Computed values

TiGe$_{2}$O$_{6}$(001) slab (C2, No. 5), 11.6 Å thick layer | DFT (PBEsol) | surface energy: 0.7 J/m2
ScInSiGeO$_{7}$ (P1, No. 1), neutral hydrogen interstitial, 33-atom host supercell, chemical potentials taken from the elemental phases | DFT (PBE) (remark: doubtful: it includes the strain energy of another functional's geometry) | formation energy: 1.5 eV
HfZr2AlC4 (Pmmm) | DFT-LDA | density of states within about 0.4 eV of the Fermi level: 0.369 states/eV per atom
marcasite iron ditelluride(010) slab (Pnnm, No. 58), 15.4 Å thick layer | DFT (PBEsol) (remark: doubtful) | mean distance to the nearest neighbour: 2.479 Å | distance between the film's outermost nuclei: 14.25 Å | shortest distance between two atoms: 2.391 Å
AlIn$_{2}$Ga$_{3}$Sb$_{6}$ (P31m, No. 157) | MACE-MPA-0 (machine-learned potential) | volume: 32 Å³/atom
In$_{3}$GaSe$_{2}$S$_{2}$ (P3m1, No. 156) | PBE+D3(BJ) | lattice constant a: 3.885 Å | lattice constant c: 16.31 Å
PtPb (P63/mmc), (10-10) surface, 3.7 Å film | DFT (PBEsol) | work function: 4.2 eV
tin(II) sulfide(010) slab (Pnma, No. 62), 8.0 Å thick layer | MS2 | ionization energy: 5.2 eV; vs measured: SnS (Pnma): ionisation energy = 4.71 eV (single crystal, 300 K, XPS)
Na2Cu2TeO6 (C2/m), neutral Na vacancy, 33-atom cell | DFT (PBE) (remark: doubtful) | calculated widest gap near the Fermi level: 0.517 eV
Ga3AlSb4 (Cm) | DFT (PBEsol) | shortest distance between two atoms: 2.643 Å
β-germanium(IV) nitride (P6$_{3}$/m, No. 176) | PET-OMat-S (machine-learned potential) | formation energy: -0.1 eV/atom; vs measured: Ge3N4 (phase not stated): formation enthalpy = -65.3 kJ/mol, or -0.0967 eV/atom (298 K)
β-ruthenium tetraphosphide, neutral antisite ruthenium on the phosphorus sublattice (site 1 of 6), 30-site supercell | vdW-DF-cx | net spin moment of the cell: 1 μB | largest spin moment on one atom: 0.502 μB
VW$_{2}$Ta$_{3}$C$_{6}$ (P-6, No. 174) | PET-OMAD-S (machine-learned potential) | elastic constant C44: 146.0 GPa | highest zone-centre vibration of the computed cell: 806.7 cm⁻¹ | Poisson's ratio (Hill average): 0.287 | longitudinal speed of sound in a polycrystal: 5.992 km/s | transverse speed of sound in a polycrystal: 3.276 km/s | elastic Debye temperature: 486.6 K
magnesium metasilicate, slab model of the (001) surface, ~7 Å thick, outermost O replaced by Se | vdW-DF-C09 | electron affinity: 4.0 eV
In$_{2}$GaAlSb$_{4}$ (R3m, No. 160) | DFT (PBE) (remark: doubtful) | shear modulus (Hill average): 20.29 GPa | Young's modulus (Hill average): 52.22 GPa | elastic constant C11: 69.84 GPa | elastic constant C12: 30.96 GPa | elastic constant C13: 21.39 GPa | elastic constant C33: 81.06 GPa
AuIn$_{2}$Sb$_{2}$(001) slab (P2/c, No. 13), 5.7 Å thick layer | PBE+D3(BJ) | work function: 4.0 eV
Ru$_{3}$Ga$_{4}$ (P-1, No. 2), neutral gallium vacancy (7-fold site), 35-site supercell | DFT (PBE) | density of states within about 0.4 eV of the Fermi level: 0.728 states/eV per atom
MnTiI6 (R3), sheet, 1 layer | rev-vdW-DF2 | net magnetic moment: 0.6 μB/atom
TaWS$_{3}$Se, 2D form | DFT (PBEsol) | lattice constant a: 3.262 Å | lattice constant b: 5.658 Å | height between the outermost atoms: 3.267 Å
CdHg$_{2}$STe$_{2}$(11-20) slab (P3m1, No. 156), 9.1 Å thick layer | HSE06 hybrid DFT | calculated smallest direct gap: 1.561 eV
B20 nickel monosilicide(001) slab (P2$_{1}$3, No. 198), 8.9 Å thick layer | DFT-LDA (remark: doubtful: the average over energy may be far from the value at the Fermi level itself, and can even change the other way) | density of states within about 0.2 eV of the Fermi level: 0.339 states/eV per atom
Ge3Sn2SiN8 (Pm) | PBEsol+D3 | formation energy: -0.3 eV/atom
ordered Zr$_{0.5}$Ti$_{0.5}$Si$_{2}$(010) slab (Pmmn, No. 59), 5.4 Å thick layer | DFT-LDA | mean distance to the nearest neighbour: 2.486 Å | distance between the film's outermost nuclei: 3.791 Å | shortest distance between two atoms: 2.352 Å
Co$_{2}$InSb(100) slab (P2$_{1}$, No. 4), 9.9 Å thick layer | DFT (PBEsol) | density of states within about 0.2 eV of the Fermi level: 1.048 states/eV per atom | spin polarisation near the Fermi level: -50.74 % | largest spin moment on one atom: 1.079 μB